DFT results

| Formula | Symmetry | Case | Theory | Remark | Radial force constant of the shortest Ir–C pair [eV/Å²] | Radial force constant kr between Ir and each of the 2nd to 4th closest neighbouring C atoms [eV/Å²] |
|---|---|---|---|---|---|---|
| C | Fd-3m | Ir on C's site, charge -1 | PBEsol | from a small supercell, whose images affect the defect strongly; the force constants are rough | 37.9 | 31.5 |